Compound; Symmetry; Case; Method; Surface formation energy [J m-2]
Cu2GaAlSe4; I-4; (101) surface; r2SCAN; 0.45
CdAlAsS; R3m; (112̄0) slab; r2SCAN; 0.62
Ta₃B₂; P4/mbm; (221) slab; r2SCAN; 3.52
Lu₃Sb₂Se; Immm; (010) slab; r2SCAN; 0.60
Ra2Si; Pnma; (001) surface; r2SCAN; 0.40
Nb₂B₃; Cmcm; (010) slab; r2SCAN; 3.08
Sc₆TeSe₂; P2₁/c; (102̄) slab; r2SCAN; 0.86
GeBrF₃; Cmc2₁; (203) slab; r2SCAN+rVV10; 0.12